Calculated properties

BN, sheet, biaxial strain ε_∥ = +0.8% by DFT-PBE → E_vac − E_VBM 5.84 eV